Calculated properties

[ωB97M-V//r2SCAN+rVV10] CdF₂(s) [Fm-3m], etch reaction CdF2(s) + NH3(g) → CdF2(NH3)(g) (remark: only r2SCAN+rVV10 has a lab check's verdict): ΔE_rxn per atom removed (overall reaction) = 2.40 eV
[DLPNO-CCSD(T)/CBS//B3LYP-D4 plus ωB97M-V/SMD solvation with no outer waters] conversion of aqueous [Pt(CH₃N₅)(OH)(H₂O)₂]⁺ and CH₂N₅⁻ into dissolved [Pt(CH₂N₅)₂(H₂O)₂] plus H₂O, ligand, in any protonation state: 5-aminotetrazolate (remark: the same calculation in ωB97M-V/SMD missed its lab check; the method's mean absolute error on like measurements is 9.5 log units): base-10 logarithm of the binding constant K at 25 °C = 14.2
[HSE06 ΔSCF on r2SCAN+rVV10 geometries] α-cristobalite SiO₂(101) surface with 4.9 single silanol groups per nm², C atom (in a molecule with no bond to the surface; bonded to 3 H and C; one of 3 alike) of intact adsorbed (3-aminopropyl)triethoxysilane, coverage 0.61 per nm² (remark: not checked against measurements): core-level C 1s binding-energy shift (relative to C bonded to 3 H and C in gaseous APTES) = -0.12 eV
[rev-vdW-DF2//r2SCAN+rVV10] LiF surface with (100) orientation, ligand transfer F* + SiHCl(CH3)2 → H* + SiFCl(CH3)2, which hands H to a top Li atom (originally bonded to 5 F), 1.18 nm² cell (remark: r2SCAN+rVV10 missed its lab check on barriers; a lower path may exist; a surface atom is also pulled from its site; the product has a lower form; the saddle may be that of another motion): overall barrier including desorption (largest rise from any state to a later one) = 3.24 eV